Simulation summary

formula, system, functional, remark, log10(R_Ru(0001)/R_HfO₂) for uptake at 250 °C
bare Ru(0001) versus amorphous HfO2 with 6.7 OH per nm², "initial uptake of bis(ethylcyclopentadienyl)ruthenium after the inhibitor butylphosphonic acid (100 Pa; a layer with a one-molecule gap in each cell wherever it stays), precursor at 10 Pa", transition-state theory on r²SCAN+rVV10 (no better than guessing on published processes), "this method missed its lab check on sticking probabilities; first steps on ideal surfaces, not a film's selectivity; one patch of a glass that a learned potential made; this approach missed its lab check on selectivity; uptake on HfO2 is rough; uptake on Ru(0001) is rough", -3.4